{"compound": "InGaB2N4", "space_group": "I-42m", "system": "neutral N vacancy, 32-atom cell", "method": "HSE06", "remark": "doubtful: a hybrid seldom loses a moment, so this one has probably kept a false state from its start", "calculated largest spacing between adjacent energy levels near the Fermi level [eV]": 2.242, "calculated ε(lowest unoccupied) − ε(highest occupied) [eV]": 0.000, "total spin magnetic moment of the cell [Bohr magnetons]": 0.000, "largest single-site spin moment (m_max) [Bohr magnetons]": 0.000}
{"compound": "InNSc₂Y", "space_group": "P2/m, no. 10", "system": "Ti_Sc defect, on 1 of 12 sublattice sites", "method": "r²SCAN", "ΔE_sub [eV]": 0.93}
{"compound": "MoNbTiZn", "space_group": "P4mm, no. 99", "method": "SevenNet-l3i5 (machine-learned potential)", "lowest zone-center optical phonon frequency (negative if imaginary) [cm⁻¹]": 119.0}
{"compound": "CdFrI₃", "space_group": "C2/m, no. 12", "method": "GGA-PBEsol", "electron effective mass [m₀]": 0.29}
{"compound": "ordered W₀.₇₅Mo₀.₂₅Ru₃", "space_group": "Pmm2, no. 25", "method": "optPBE-vdW", "mean density of states in a window of roughly ±0.4 eV centred on E_F [states/eV per atom]": 1.012}
{"compound": "Ir₃Pt (100)", "space_group": "I4/mmm, no. 139", "system": "3.8-Å-thick slab", "method": "r²SCAN", "mean nearest-neighbour (NN) spacing [Å]": 2.585, "film thickness t from the outermost nuclear positions [Å]": 2.265, "closest atom–atom distance [Å]": 2.572}
{"compound": "Ba₂C₂Cl", "space_group": "C2/c, no. 15", "method": "HSE06", "calculated band gap [eV]": 0.00}
{"compound": "NbSiY", "space_group": "I4/mmm, no. 139", "method": "vdW-DF2", "remark": "doubtful: it includes the strain energy of another functional's geometry", "E_form [eV per atom]": -0.47}